DFT results

[DFT (r2SCAN)] Sr3Zn6Al3Si2Ge (C2): Si–neighbour distance averaged over the 5 closest atoms = 2.577 Å, Ge–neighbour distance averaged over the 5 closest atoms = 2.625 Å
[DFT (r2SCAN)] Ba2Mg6Si2Ge (Amm2): Si–neighbour distance averaged over the 5 closest atoms = 2.777 Å